Simulation summary

- InSnSb [P3m1], (11-20) surface plane, 6.4 Å thick layer: HISS+SOC theoretical band gap 0.0 eV